Calculated properties

When a neutral Sn interstitial in La8Sn5P (space group I-4) (28-atom cell) is calculated with r2SCAN, the DOS near E<sub>F</sub> (about ±0.4 eV) is 0.713 states/eV per atom.
When substitutional Se on the Te site (SeTe) (site 2 of 2) in Sn<sub>2</sub>AsTe (space group P-3m1) (1 in every 9 substituted) is calculated with LDA, the DOS near E<sub>F</sub> (about ±0.4 eV) is 0.461 states/eV per atom.
We ran WC on Nb6WPt (space group I4/mmm) and found that its DOS near E<sub>F</sub> (about ±0.4 eV) is 0.809 states/eV per atom.
We ran PBEsol on the neutral Cu vacancy (VCu) (13-fold site) in TaCu<sub>3</sub> (space group P4/mmm) (32-atom simulation cell) and found that its DOS near E<sub>F</sub> (about ±0.4 eV) is 0.607 states/eV per atom.
We ran r2SCAN on Ti<sub>9</sub>Sc<sub>2</sub>Al<sub>25</sub> (space group Cm) (short dopant–dopant distance) and found that its DOS near E<sub>F</sub> (about ±0.4 eV) is 0.515 states/eV per atom and its pair association energy (negative favors association) is 0.580 eV.
When Hf4Zr2CN5 (space group C2/m) is calculated with r2SCAN, the DOS near E<sub>F</sub> (about ±0.4 eV) is 0.278 states/eV per atom.
When V<sub>2</sub>MoFe (space group Fm-3m) is calculated with r2SCAN+rVV10, the DOS near E<sub>F</sub> (about ±0.4 eV) is 0.556 states/eV per atom.
When substitutional Sc on the Ni site (ScNi) in Ni<sub>2</sub>In<sub>3</sub> (space group P-3m1) (8.33% Sc doping) is calculated with BEEF-vdW, the DOS near E<sub>F</sub> (about ±0.4 eV) is 0.390 states/eV per atom.
We ran HSE12s on In<sub>3</sub>Ga<sub>3</sub>N<sub>4</sub>As<sub>2</sub> (space group P3m1) and found that its DOS near E<sub>F</sub> (about ±0.4 eV) is 0.095 states/eV per atom.
We ran TM on Pd<sub>6</sub>BC (space group P312) and found that its DOS near E<sub>F</sub> (about ±0.4 eV) is 0.415 states/eV per atom and its enthalpy of mixing ΔH<sub>mix</sub> from the P6322 end members Pd<sub>3</sub>B and Pd<sub>3</sub>C is -0.073 meV per atom.
We ran PBEsol on substitutional Cu on the Zn site (CuZn) (site 2 of 3) in Ba<sub>2</sub>Au<sub>3</sub>Zn<sub>4</sub>Sn (space group C222) (1 in every 12 substituted) and found that its DOS near E<sub>F</sub> (about ±0.4 eV) is 0.480 states/eV per atom.
When BaSrRhO<sub>3</sub> (space group C2/m) is calculated with PBEsol, the DOS near E<sub>F</sub> (about ±0.4 eV) is 0.380 states/eV per atom.
We ran rVV10 on substitutional N on the S site (NS) (site 2 of 4) in HfTiS<sub>2</sub>Se<sub>2</sub> (space group P3m1) (1 in every 12 substituted) and found that its DOS near E<sub>F</sub> (about ±0.4 eV) is 0.254 states/eV per atom.
We ran HSE06 on Nb<sub>3</sub>Mo<sub>2</sub>CrC<sub>6</sub> (space group C2/m) and found that its DOS near E<sub>F</sub> (about ±0.4 eV) is 0.346 states/eV per atom, its degree of spin polarisation around E<sub>F</sub> is 0.83 % and its max. atomic spin moment m<sub>s</sub> is 2.308 μ_B.
When substitutional Ag on the Pt site (AgPt) in PtCoO<sub>2</sub> delafossite (1 in every 7 substituted) is calculated with PBEsol (remark: doubtful: the average over energy may be far from the value at the Fermi level itself, and can even change the other way), the DOS near E<sub>F</sub> (about ±0.4 eV) is 0.261 states/eV per atom.
When substitutional Hg on the In site (HgIn) in HfCoPtIn (space group R3m) (1 in every 8 substituted) is calculated with HSE06, the DOS near E<sub>F</sub> (about ±0.4 eV) is 0.225 states/eV per atom, the net spin magnetisation per cell is 0.037 μ_B and the max. atomic spin moment m<sub>s</sub> is 1.869 μ_B.
We ran PBEsol on substitutional Zr on the Hf site (ZrHf) (site 4 of 5) in Hf<sub>7</sub>TiC<sub>2</sub>N<sub>2</sub> (space group Pmm2) (1 in every 21 substituted) and found that its DOS near E<sub>F</sub> (about ±0.4 eV) is 0.516 states/eV per atom.
When neutral antisite Bi on the Pd sublattice (BiPd) in SrPd<sub>4</sub>Bi<sub>2</sub> (space group I4/mcm) (28-atom simulation cell) is calculated with r2SCAN+D3(BJ)-ATM+SOC, the DOS near E<sub>F</sub> (about ±0.4 eV) is 0.473 states/eV per atom.
We ran PBEsol on substitutional Cu on the Ru site (CuRu) in Nb<sub>6</sub>RuAu (space group Pm-3) (1 in every 4 substituted) and found that its DOS near E<sub>F</sub> (about ±0.4 eV) is 0.924 states/eV per atom.
When neutral antisite Ga on the Cr sublattice (GaCr) in TaCrGaC (space group P-6m2) (32-atom simulation cell) is calculated with r2SCAN+rVV10, the DOS near E<sub>F</sub> (about ±0.4 eV) is 0.382 states/eV per atom, the degree of spin polarisation around E<sub>F</sub> is 27.17 % and the max. atomic spin moment m<sub>s</sub> is 1.979 μ_B.
When Hf substituting for Ti in Pb2TiNbO6 (space group P4/mmm) (1 in 4) is calculated with HSE06, the DOS near E<sub>F</sub> (about ±0.4 eV) is 0.247 states/eV per atom.
We ran rVV10 on substitutional Be on the B site (BeB) (site 3 of 5) in Ga<sub>3</sub>B<sub>5</sub>N<sub>7</sub>As (space group R3m) (5% Be doping) (remark: doubtful: the cell isn't fully relaxed) and found that its DOS near E<sub>F</sub> (about ±0.4 eV) is 0.102 states/eV per atom.
When the neutral Ca vacancy (VCa) (site 2 of 2) in Ca<sub>3</sub>YHf<sub>2</sub>As<sub>6</sub> (space group C2/m) (36-atom simulation cell) is calculated with HSE06, the DOS near E<sub>F</sub> (about ±0.4 eV) is 0.301 states/eV per atom.
We ran LDA on substitutional Ge on the Ga site (GeGa) (5-fold site) in Ca<sub>2</sub>CuGa<sub>3</sub>Al<sub>4</sub> (space group C222) (1 in every 9 substituted) and found that its DOS near E<sub>F</sub> (about ±0.4 eV) is 0.287 states/eV per atom.